Simulation summary

We ran r²SCAN+rVV10 on the reaction AlHMe2 → AlMe2* + H* (AlHMe2 = hydridodimethylaluminium) at a full inhibitor layer of butanethiol (bound by BuSH → C4H9S* + ½ H2; 6.1 per nm²), less one molecule per cell, on bare Cu(111) (1.48 nm² cell) and found that its dTS(Al–H), reacting atoms is 1.98 Å, its dTS(Al–Cu), reacting atoms is 3.26 Å and its dTS(H–Cu), reacting atoms is 1.68 Å.